Simulation summary

Hg<sub>3</sub>Zn<sub>4</sub>S<sub>7</sub> (I-4m2); r2SCAN meta-GGA; lattice parameter a 3.939 Å; lattice parameter c 39.91 Å
MoNbAs<sub>3</sub> (C2/m), P<sub>As</sub> defect (next to 3 Mo and 1 Nb), substituted fraction x = 1/18; r2SCAN meta-GGA; lattice parameter a 13.99 Å; unit-cell edge length b 3.301 Å; lattice parameter c 10.04 Å; average distance from the impurity site to the 4 nearest atoms 2.452 Å; volume change per atom -0.285 %